{"formula": "PdZnIn", "sg": "I4/mmm", "xc": "r2SCAN", "mean imaginary part of the interband dielectric function from 800 to 2500 nm": 28}
{"formula": "CaPt₄Au₈", "sg": "I4/mmm", "xc": "r2SCAN", "mean imaginary part of the interband dielectric function from 800 to 2500 nm": 39}
{"formula": "BaMg2Ag2Sn2", "sg": "R-3m", "xc": "r2SCAN", "mean imaginary part of the interband dielectric function from 800 to 2500 nm": 9.2}
{"formula": "Th₄P₃S", "sg": "R-3m", "xc": "r2SCAN", "mean imaginary part of the interband dielectric function from 800 to 2500 nm": 17}
{"formula": "Sc₂HfNiIr₂Al₃", "sg": "Amm2", "xc": "r2SCAN", "mean imaginary part of the interband dielectric function from 800 to 2500 nm": 35}
{"formula": "Ca₂Pd₉Bi", "sg": "P4/mmm", "xc": "r2SCAN", "mean imaginary part of the interband dielectric function from 800 to 2500 nm": 35}
{"formula": "ZrIn₃", "sg": "I4/mmm", "xc": "r2SCAN", "mean imaginary part of the interband dielectric function from 800 to 2500 nm": 16}
{"formula": "Ti₃NbGa₂", "sg": "P4/mmm", "xc": "r2SCAN", "mean imaginary part of the interband dielectric function from 800 to 2500 nm": 35}
{"formula": "YRh₂B₂C", "sg": "I4/mmm", "xc": "r2SCAN", "mean imaginary part of the interband dielectric function from 800 to 2500 nm": 23}
{"formula": "Zr₂TaIr₃", "sg": "Immm", "xc": "r2SCAN", "mean imaginary part of the interband dielectric function from 800 to 2500 nm": 25}
{"formula": "ScZrPt₄Si₂", "sg": "Amm2", "xc": "r2SCAN", "mean imaginary part of the interband dielectric function from 800 to 2500 nm": 15}
{"formula": "ErIr₃B₂", "sg": "P6/mmm", "xc": "r2SCAN", "mean imaginary part of the interband dielectric function from 800 to 2500 nm": 31}